DFT results

Task: estimate the r2SCAN0 result for hexagonal Gd₅Si₃ (P6₃/mcm).
Answer: Gd spin magnetic moment m_s 7.35 Bohr magnetons

In the lab, TmCd (Pm-3m) shows a = 3.66 Å.
Task: estimate the OFR2 result for CsCl-type TmCd.
Answer: lattice constant a 3.638 Å